Task: estimate the r2SCAN result for BaHfSiO5 [No. 15].
Answer: enthalpy of formation -3.42 eV/atom